Calculated properties

When the aqueous cleavage of the Si-O bond of Si(CH3)(OH)2-OSiH3 (a cluster model of a low-k organosilicate) by HF (6 further explicit waters, etchant at 1 mol/L, an alternative to the lowest path found, associative path) is calculated with PBE0-D3(BJ)/SMD//B3LYP-D4 (remark: this method missed its lab check), the ΔG‡(25 °C, largest rise from reactants or any earlier minimum) is 62.3 kJ mol⁻¹.

We ran HSE06 on r2SCAN geometries on an O atom (bonded to 3 Ga and 1 Zn; 3.41 Å from the defect) at an O vacancy holding one H (charge +1; as H on metal; the missing O was bonded to 2 Ga and 2 Zn; nearest metals Ga at 1.7 Å, Ga at 2.2 Å, Zn at 2.5 Å, Zn at 2.5 Å and Zn at 2.9 Å) in amorphous Ga-Zn oxide (Ga:Zn = 2:1) (remark: such values missed their lab check; a learned potential made the glass) and found that its NQCC C_Q for ¹⁷O is -1.70 MHz.

We ran hybrid DFT (HSE06) on the C-for-Si substitution at the Σ5 (210)[001] symmetric tilt boundary in diamond-cubic Si (charge 0, one solute atom per 0.99 nm²) (remark: not checked against measurements) and found that its minimum segregation energy over all sites, relative to a substitutional site in bulk Si (negative if bound) is -0.44 eV.

We ran PBEsol (partly with r2SCAN force constants) + T-matrix and Boltzmann transport on a Mg interstitial defect in monoclinic hafnium dioxide (space group P21/c) (charge +2, no free-carrier scattering, 1e20 defects/cm³, averaged over directions) (remark: the same calculation in r2SCAN missed its lab check on dopants that give free carriers; the defect's scattering is probably a little low; the host's anharmonic force constants fit less well than usual) and found that its κ_L reduction at room temperature is 19 % and its additional thermal resistivity at room temperature is 18 m K/kW.

When an O atom (bonded to 3 Ga; 2.70 Å from the defect) at an O vacancy holding one H (charge +1; as H on metal; the missing O was bonded to 3 Ga; nearest metals Ga at 1.9 Å, Ga at 2.2 Å, Ga at 2.5 Å, Ga at 3.4 Å and Ga at 3.4 Å) in a-In-Ga-O (cation ratio In:Ga = 1:5) is calculated with DFT (r2SCAN) (remark: such values missed their lab check; a learned potential made the glass; includes a lasting rearrangement of the glass), the NQCC C_Q for ¹⁷O is 5.49 MHz and the asymmetry parameter of the nuclear quadrupole interaction is 0.34.

When CH2OH adsorbed on Ru(0001) precovered with 2.9 tmm per nm² (1.02 nm² cell, tmm: trimethylenemethane) is calculated with RPBE//rev-vdW-DF2 (remark: the same calculation in rev-vdW-DF2 missed its lab check on clean surfaces), the formation energy relative to CH4(g), H2O(g) and H2(g) is 2.91 eV and the coverage-induced change in adsorption energy from the clean surface (positive if weaker) is 1.20 eV.

When 2H-MoSe2 (P63/mmc) doped on the Se site to F/(F + Se) = 6.25% (2.0×10²¹ cm⁻³) (bulk layered crystal, periodic array of neutral dopants, at the undoped r2SCAN+rVV10 lattice, site symmetry m, no spin-orbit coupling) is calculated with r2SCAN on r2SCAN+rVV10 geometries (remark: not checked against measurements; another form is close in energy, and other methods may prefer it), the energy of the conduction valley at 0.25 along K→H above the CBM, undoped host is 0.179 eV, the doping-induced change in the energy of the conduction valley at 0.25 of the way along K→H relative to the CBM is 0.005 eV, the K valley depth below the valence band maximum (undoped host) is 0.322 eV and the change on doping in the depth of the valence valley at K below the valence band edge is -0.002 eV.

We ran rev-vdW-DF2//r2SCAN+rVV10 on the etch step *Zn + *OH + HF(g) → *Zn-F + H2O(g) (HF turning OH into H2O, with its F going to Zn) on amorphous InGaZnO4 with 6.9 OH per nm² (1.16 nm² cell) (remark: not checked against measurements; one patch of a glass that a learned potential made; the saddle covers only part of the step; the surface is metastable, as it has a lower form) and found that its activation barrier relative to the adsorbed state is 0.04 eV, its E_TS relative to the separated reactants is -0.89 eV and its reverse activation energy from the adsorbed products is 0.21 eV.

When H_i in a-Ga-Zn-O (Ga:Zn = 1:2) (mean over samples) is calculated with DD-PBE0 + transition-state theory with r2SCAN prefactors (remark: a learned potential made the glass; the activation energy is too high, to judge by measurements), the base-10 logarithm of the defect diffusivity in cm²/s at 100 °C in the +1 charge state is -19.1, the base-10 logarithm of the defect diffusivity in cm²/s at 200 °C in the +1 charge state is -15.4 and the base-10 logarithm of the defect diffusivity in cm²/s at 300 °C in the +1 charge state is -13.0.

When a Ga atom (bonded to 4 O; 2.96 Å from the defect) at interstitial H (charge -1; as H on metal; nearest metals Zn at 1.6 Å, Ga at 2.6 Å, Zn at 2.7 Å, Zn at 3.0 Å and Ga at 3.0 Å) in amorphous Ga-Zn oxide (Ga:Zn = 1:5) is calculated with DFT (r2SCAN) (remark: not checked against measurements; a learned potential made the glass; usually not the lowest form at this charge; includes a lasting rearrangement of the glass; without the cell's charged background, about 0.2 eV higher per unit of positive charge; with the core hole its sign may differ), the initial-state Ga 1s core-level binding energy shift relative to the Ga average in the defect-free film is 0.16 eV and the defect-induced initial-state shift in the Ga 1s binding energy of the same atom is 0.07 eV.

We ran r2SCAN+rVV10 on restructured C54 TiSi2(001) with 7.7 I nm⁻² adsorbed on the initially bare surface (1.57 nm² cell) (remark: a rebuilt layer, which a real surface needn't reach) and found that its average Bader charge, before surface modification, on surface Si atoms that receive 1 added I is -0.52 e, its post-modification mean Bader charge of surface Si bound to 1 added I is -0.24 e, its mean length of the intact back bonds to Si, Ti before the modification (surface Si bonded to 1 I of the added atoms) is 2.569 Å and its mean length of the intact back bonds to Si, Ti after the modification (surface Si bonded to 1 I of the added atoms) is 2.613 Å.

We ran DFT (r2SCAN) on a B dopant on a C site paired with a Mg dopant on a Si site in 4H-carborundum (space group P63mc) (on the hexagonal site of Si and the quasi-cubic site of C, net spin 2 μB at charge +1 and 1 μB at charge 0, in a metastable form at charge +1) (remark: one charge is never the lowest (negative U)) and found that its mass-weighted atomic displacement between the relaxed +1 and 0 charge states is 0.58 amu^½ Å and its largest single-atom relaxation between charge states +1 and 0 is 0.04 Å.

We ran PBEsol on r2SCAN geometries on Cr diffusion via vacancies in Ti2AlN (space group P63/mmc) (on Al's site, paired with a vacancy of Al) (remark: the same calculation in r2SCAN missed its lab check; diffusion in real samples may be far faster) and found that its E_a for diffusion, equilibrium c_v, vs. bulk Al is 4.06 eV.

When P impurity at the coincidence-matched Ir(111)/bilayer-graphene heterointerface (one solute atom per 0.83 nm², matched at 13:16 surface cells, rotated by 13.9°, graphene strained by -0.5% and -0.5%) is calculated with r2SCAN+rVV10 (remark: not checked against measurements; an idealized interface, with no sites tried inside the graphene), the ΔE_seg (free surface) for a solute moving from a bulk Ir substitutional site onto the Ir fracture surface, negative if bound is -3.65 eV.

We ran rev-vdW-DF2 on the band of the bend of CH bonded to two C and Ru (mixed with the C-C stretch of CH bonded to two C and Ru; the 3rd highest in wavenumber of 6 such; 2 modes per cell) at the reacting site before the step O-Ru(C5H5)(CO)2* + H2O → O-Ru(OH)(CO)2* + CpH (earlier: RuCpEt(CO)2 binds at O-H and loses Et as C2H6) on alpha-cristobalite SiO2 (101) surface carrying 4.9 × 10¹⁴ single silanols/cm² (1.6 nm² cell) (remark: such values missed their lab check in r2SCAN+rVV10) and found that its harmonic freq. (intensity-weighted avg.) is 1051 cm⁻¹.

When a Cl atom (bonded to 3 Pt of the surface; one of 2 alike) of the adsorbed product of the step WCl4* → WCl3* + Cl* (earlier: WCl5 dissociates at its bond to Cl) on adsorbate-free Pt(111) (coverage 0.94 per nm²) is calculated with r2SCAN ΔSCF on r2SCAN+rVV10 geometries (remark: not checked against measurements; the program warned about the relaxation's electronic state; the product may have lower forms), the Cl 2p3/2 binding energy shift relative to Cl bonded to H in gas-phase HCl (work function of the adsorbate-free surface added) is -3.31 eV, the Cl 2p3/2 BE shift, initial-state part (adsorbate-free surface WF added, reference: Cl bonded to H in gas-phase HCl) is 1.59 eV and the Cl 2p3/2 BE shift due to final-state effects, referenced to Cl bound to H in HCl vapor (WF of the adsorbate-free surface added to the BE) is -4.90 eV.